{"formula": "Σ5 (310)[001] symmetric tilt grain boundary in L1_2-type Al3Sc doped with interstitial oxygen", "case": "0.95 solute atoms per nm²", "xc": "r2SCAN", "remark": "not checked against measurements", "segregation energy from the same sort of site in bulk Al3Sc (negative if bound) at the most stable site [eV]": -0.92}